Calculated properties

LAK on r2SCAN geometries run on underdense amorphous InGaZnO4 of density 4.75 g/cm³, O atom (neighbours Ga at 1.91 Å (which has 4 O), Zn at 2.04 Å (4 O), In at 2.19 Å (5 O), In at 2.40 Å (4 O); 2.81 Å from the defect) at interstitial H (charge -1; as H on metal; nearest metals In at 1.8 Å, Ga at 2.7 Å, Zn at 2.8 Å, Ga at 3.1 Å and In at 3.3 Å) (remark: such values missed their lab check; a learned potential made the glass; usually not the lowest form at this charge) finished: ¹⁷O QCC (C_Q) = -2.76 MHz, electric field gradient asymmetry parameter = 0.63